- one Ar atom on free-standing monolayer 1H-MoS2 with one Mo vacancy: r2SCAN+rVV10 ZPE corr. at the pass-through TS vs. free gas 0.027 eV